Ag₃GaIn₂Pd₃Pt₃ (Cmm2)
functional: PBEsol
avg. distance from In to its 12 NNs: 2.808 Å

In₃MgNi₂Sc₄ (Amm2)
functional: r2SCAN
avg. distance from In to its 12 NNs: 3.191 Å